Simulation summary

crystal & space group & system & method & result & observed \\
\hline
TiAgAl$_{3}$ & #156 & under an applied pressure of 20 GPa & LDA & density of states within about 0.2 eV of the Fermi energy 0.572 states/eV per atom & - \\
URhAl & #189 & ε_[0001] = +1.5%, uniaxial & r2SCAN & density of states within about 0.2 eV of the Fermi energy 0.920 states/eV per atom; spin polarisation in the vicinity of the Fermi level 41.48 %; largest local spin magnetic moment μ$_{spin}$ 2.170 μ_B & unstrained URhAl (ZrNiAl type, P-62m): ordered moment 0.94 μB (for U, polarized neutron diffraction) \\
CdSnSSe & #25 & under an applied pressure of 8 GPa & r2SCAN+rVV10 & density of states within about 0.2 eV of the Fermi energy 0.195 states/eV per atom & - \\
Pd$_{2}$Al & #194 & - & SCAN+rVV10 & density of states within about 0.2 eV of the Fermi energy 0.259 states/eV per atom & - \\
Mg2La3Sn & Cmmm & +2.4% uniaxial strain along [010] & BEEF-vdW & density of states within about 0.2 eV of the Fermi energy 0.992 states/eV per atom; E(ε) − E(0) 1.191 meV/atom; σ$_{uniaxial}$ (tensile > 0) 0.589 GPa & - \\
B2 CoGa & #221 & (111) in-plane biaxial strain of -0.75% & HSE06 & density of states within about 0.2 eV of the Fermi energy 0.267 states/eV per atom; avg. Fermi velocity v$_{F}$ 3.764 10⁵ m/s; E(ε) − E(0) 1.447 meV/atom; ⟨σ$_{∥}$⟩ (tension positive) -2.856 GPa & - \\
LuNi2 Laves phase & Fd-3m & - & PBEsol+SOC & density of states within about 0.2 eV of the Fermi energy 0.616 states/eV per atom & - \\
HfTe & #187 & - & PBEsol+SOC & density of states within about 0.2 eV of the Fermi energy 0.139 states/eV per atom & - \\